Q: What does HISS give for interstitial hydrogen near the interface between amorphous Al$_{2}$O$_{3}$ and the underlying amorphous InGa$_{3}$Zn$_{2}$O$_{8}$ (6.4 Å inside a-InGa$_{3}$Zn$_{2}$O$_{8}$ from interface 1, coordinated by 1 O (q = +1) or 2 Zn (q = -1)) (remark: one site in one model; one charge is only metastable; the glass itself may hold the carrier; the same calculation in HSE06 missed its lab check)?
A: The defect level (+1/-1) above E$_{V}$ of a-InGa$_{3}$Zn$_{2}$O$_{8}$ is 4.10 eV.